Computed values

## tetragonal ZnCd$_2$MgSe$_4$ (space group No. 121)
r2SCAN+rVV10 results
volume: 26 Å³ per atom

## orthorhombic CrV$_5$ (space group No. 65)
r2SCAN+rVV10 results
volume: 13 Å³ per atom

## tetragonal SnGa$_4$Sb$_2$S (space group No. 121)
r2SCAN+rVV10 results
volume: 27 Å³ per atom

## monoclinic V$_6$CdCu$_9$Rb$_2$O$_{26}$ (space group No. 6)
r2SCAN+U results
volume: 12 Å³ per atom